DFT results

compound & space group & functional & result \\
\hline
Co$_{2}$Ga & I4/mmm & DFT-r2SCAN & magnitude of the Ga quadrupole coupling constant 14.4 MHz; highest-frequency Ga NQR line 7.22 MHz \\
CuReO$_{3}$F$_{2}$ & P2$_{1}$/m & DFT-r2SCAN & magnitude of the Re quadrupole coupling constant 682 MHz; highest-frequency Re NQR line 193 MHz; V$_{zz}$(F) 9.58 ×10²¹ V/m²; quadrupole asymmetry parameter for fluorine 0.64 \\
γ-MgH2 & Pbcn & DFT-r2SCAN & magnitude of the H quadrupole coupling constant 0.036 MHz; highest-frequency H NQR line 0.033 MHz \\
Li$_{2}$TaNbSe$_{4}$ & P$\bar{6}$m2 & DFT-r2SCAN & magnitude of the Ta quadrupole coupling constant 612 MHz; highest-frequency Ta NQR line 131 MHz; V$_{zz}$(Nb) -3.21 ×10²¹ V/m²; quadrupole asymmetry parameter for niobium 0.00; magnitude of the Nb quadrupole coupling constant 24.8 MHz; highest-frequency Nb NQR line 4.14 MHz \\